Calculated properties

At the r2SCAN-L level, ordered Hf2In0.5Ga0.5N (space group P-6m2) shows a volume of 16.1 Å³ per atom.
According to mBJ, Pb4CdTe2Se3 (space group Cm) has a mean electron mass of 0.27 electron masses.
At the HSE06+D3 level, Hf2TiS6 (space group P-3m1) (+2% biaxial strain in the (0001) plane) shows a strain normal to the (0001) plane of -0.688 %.
According to r2SCAN meta-GGA, Ga3N2As (space group P3m1) has a density of states within about 0.2 eV of the Fermi level of 0.099 states/eV per atom.
According to DFT (PBEsol), zinc-blende InP (+3.6% [110]/[001] shear strain) has an energy relative to the unstrained cell of 4.434 meV/atom and a shear stress of 1.554 GPa.
According to WC, ordered In0.25Ga0.75Sb (space group P-43m) has a volume of 30.1 Å³ per atom.
At the DFT (PBEsol) level, ordered Cs0.5K0.5Br (space group R-3m) shows a lowest optical phonon at the zone centre (negative if imaginary) of 60.54 cm⁻¹, a mean electronic relative permittivity of 2.661, a long-wavelength refractive index (mean over directions) of 1.631 and a birefringence (extraordinary less ordinary index) of 0.009.
At the SevenNet-0 (machine-learned potential) level, YCo4Ga (space group F-43m) shows a shear modulus (Hill average) of 23.54 GPa, a Young's modulus (Hill average) of 66.88 GPa, an elastic constant C11 of 161.1 GPa, an elastic constant C12 of 129.8 GPa, an elastic constant C44 of 30.99 GPa and a Poisson's ratio (Hill average) of 0.420.